Computed values

1. SnSe2(110) surface (space group Fdd2, No. 43): r²SCAN (remark: on (110), next to Se) barrier to splitting gaseous H2 in r2SCAN 0.98 eV, transition-state energy for splitting H2 in r2SCAN 0.98 eV, energy of H2's fragments side by side in r2SCAN -0.01 eV
2. Lu2BiO2(103) surface (space group I4/mmm, No. 139): r²SCAN (remark: on (103), next to Lu and O) barrier to splitting gaseous H2 in r2SCAN 0.75 eV, barrier to splitting adsorbed H2 in r2SCAN 0.86 eV, transition-state energy for splitting H2 in r2SCAN 0.75 eV